Simulation summary

Q: What does hybrid DFT (HSE06) give for Sn on Ge's site next to interstitial H in zinc-blende SiGe in F-43m (an ordered alloy, charge 0, spin 1/2, about C3v symmetry, nucleus: Ge with 4 Si at 2.39 to 2.41 Å and 1 H at 2.74 Å, 3.88 Å from the atom with the most spin, mean of 3 alike) (remark: this charge is never the stable one; sensitive to the k-mesh; rough, as it's sensitive to the k-mesh; the isotropic part lacks core polarization)?
A: The ⁷³Ge hyperfine principal value A1 (ordered by increasing magnitude) is -9.84 MHz, the principal HFCC A(⁷³Ge), intermediate in magnitude is -10.2 MHz and the largest-magnitude principal value of the ⁷³Ge hyperfine tensor is -16.1 MHz.

Q: What does hybrid DFT (HSE06) give for a defect pair of a N-on-O substitution and an Al-on-Ge substitution in alpha-quartz GeO2 (charge +1, spin 1/2, about C1 symmetry, nucleus: Ge with 4 O at 1.72 to 1.88 Å, 2.92 Å from the atom with the most spin) (remark: the isotropic part lacks core polarization)?
A: The ⁷³Ge hyperfine principal value A1 (ordered by increasing magnitude) is 4.30 MHz, the principal HFCC A(⁷³Ge), intermediate in magnitude is 4.81 MHz and the largest-magnitude principal value of the ⁷³Ge hyperfine tensor is 5.29 MHz.